Calculated properties

- amorphous InGaZnO4 with 6.9 OH per nm², reaction HfCl4 → HfCl4* (between the inhibitors) at a full inhibitor layer of (dimethylamino)trimethylsilane (bound by SiMe3(NMe2) + H* → SiC3H9* + C2H7N; 3.4 per nm²), less one molecule per cell,, 1.16 nm² cell: optB88-vdW//r2SCAN+rVV10 (remark: not checked against measurements; one patch of a glass that a learned potential made; the slab has a lower form; the top may be a constrained point on the way into the layer) transition-state energy relative to the separated reactants -0.33 eV, transition-state energy relative to the adsorbed state 0.33 eV